Calculated properties

Within r2SCAN+rVV10 on rescaled rev-vdW-DF2 geometries, Rh(111) with one top-layer Rh atom replaced by Ti (remark: the same calculation in rev-vdW-DF2 missed its lab check on pure metals; the slab may have a lower magnetic state) is found to have a Ti-for-Rh substitution energy vs. solid titanium and rhodium of -2.39 eV and an E_segr from a like site at 4.3 Å depth to this site (negative if exothermic) of 0.15 eV.